According to r²SCAN, o-HfO2 (Pca2_1) anion-doped with S on 6.25% of the anion sublattice (stress-free, Hf32O60S4 cell, single domain, axis 1 the long one and 3 along the polarization as counted from fluorite) (remark: not checked against measurements) has a piezoelectric modulus d33 of -3.2 pm/V, a piezoelectric modulus d31 of -1.4 pm/V, a piezoelectric modulus d32 of -3.5 pm/V, a piezoelectric modulus d15 of -3.8 pm/V, a piezoelectric modulus d24 of 8.1 pm/V and a substrate-clamped piezoelectric response d33,f along c of -4.87 pm/V.
According to DFT-LDA, wurtzite GaN co-doped with Be (12.5% of cation sites) and Ge (12.5% of cation sites) (stress-free, one quasi-random Ga36Be6Ge6N48 cell, single domain) (remark: the same calculation in r2SCAN+rVV10 missed its lab check) has a piezoelectric modulus d33 of 2.4 pm/V, a piezoelectric modulus d31 of -1.3 pm/V, a piezoelectric modulus d15 of -2.8 pm/V and a substrate-clamped piezoelectric response d33,f along c of 1.74 pm/V.
According to r2SCAN+rVV10, ZrO2:(Y,V) in the polar Pca2₁ phase, on 6.25% and 6.25% of cation sites respectively (stress-free, one quasi-random Zr28Y2V2O64 cell, single domain, axis 1 the long one and 3 along the polarization as counted from fluorite) (remark: not checked against measurements; uncertain, as one strain is very soft; functionals disagree widely) has a piezoelectric modulus d33 of -5.2 pm/V.
At the GGA-PBEsol level, wurtzite ZnS with 41.7% Ca on the cation sublattice (stress-free, one quasi-random Zn28Ca20S48 cell, single domain) (remark: not checked against measurements; uncertain, as one strain is very soft) shows a piezoelectric modulus d33 of 45.4 pm/V, a piezoelectric modulus d31 of -20.4 pm/V and a piezoelectric modulus d15 of -5.6 pm/V.
According to r2SCAN+rVV10, Al/H co-substituted polar orthorhombic HfO2, Al at 6.25% of the cation sublattice and H at 3.12% of the anion sublattice (stress-free, one quasi-random Hf30Al2O62H2 cell, single domain, axis 1 the long one and 3 along the polarization as counted from fluorite) (remark: not checked against measurements) has a piezoelectric modulus d33 of -2.9 pm/V, a piezoelectric modulus d31 of -3.3 pm/V, a piezoelectric modulus d32 of -1.7 pm/V, a piezoelectric modulus d15 of -3.8 pm/V, a piezoelectric modulus d24 of 6.4 pm/V and a substrate-clamped piezoelectric response d33,f along c of -4.39 pm/V.
According to r²SCAN, vacancy-compensated La-doped Pca2₁ Hf0.25Zr0.75O2, La on 6.25% of cation sites and vacancies on 1.56% of O sites (stress-free, one quasi-random Zr23Hf7La2O63 cell, single domain, axis 1 the long one and 3 along the polarization as counted from fluorite) (remark: not checked against measurements) has a piezoelectric modulus d33 of -2.0 pm/V, a piezoelectric modulus d31 of -4.0 pm/V, a piezoelectric modulus d32 of -3.2 pm/V, a piezoelectric modulus d15 of -5.5 pm/V, a piezoelectric modulus d24 of 7.5 pm/V and a substrate-clamped piezoelectric response d33,f along c of -4.15 pm/V.